DFT results

PtGeTe (space group Pmn2₁) by HISS+SOC → calculated bandgap 0.00 eV
TaWSiC₃ (space group P3m1) by PET-OMat-S (machine-learned potential) → elastic modulus C44 34.07 GPa, Poisson's ratio from the Hill-averaged bulk and shear moduli 0.362, polycrystalline P-wave velocity 5.560 km/s, transverse elastic wave velocity in the polycrystal 2.583 km/s, Debye temperature from elastic constants 372.5 K
BaAg₂Ga₂ (space group I4/mmm) by SevenNet-l3i5 (machine-learned potential) (remark: doubtful: it relaxed to a cell whose proportions differ from the given one's by over 8%) → B0 50 GPa
SrMgAgAl₂ (space group Imm2) by TPSS → electronic density of states near the Fermi level (within about 0.2 eV) 0.507 states/eV per atom
BeZnSe₂ (space group P3m1), ε_[0001] = -4.5%, uniaxial by DFT (r2SCAN) → isotropic average of the lattice thermal conductivity tensor at 300 K 23.36 W/(m K), lattice thermal conductivity perpendicular to the c axis at 300 K 25.55 W/(m K), lattice thermal conductivity κL along c at 300 K 18.99 W/(m K), mean κ_lat of the monoisotopic crystal at T = 300 K 25.43 W/(m K)
Ir₂PtNiAl₂ (space group P4mm), lattice parameters set to Co₂PtNiAl₂ values by r²SCAN+SOC → calculated bandgap 0.00 eV
GaAl₆BN₈ (space group F-43m), P = 3 GPa by DFT (r2SCAN) → volume 9.8 Å^3/atom
TiTaWAl (space group P4mm) by PET-OMAD-S (machine-learned potential) → highest zone-center phonon frequency of the computed cell 325.8 1/cm
CuCdAlS3 (space group Cm) by r²SCAN+D3(BJ)-ATM → volume 20.2 Å^3/atom
ZnSc₂GeN₄ (space group I-4) by DFT (r2SCAN) → me* 1.27 mₑ
HfTi₄VN₆ (space group P3m1) by DFT-LDA (remark: doubtful: it includes the strain energy of another functional's geometry) → formation energy -2.03 eV per atom
NaYAs₂O₇ (space group C2) by DSH → calculated direct band gap 8.212 eV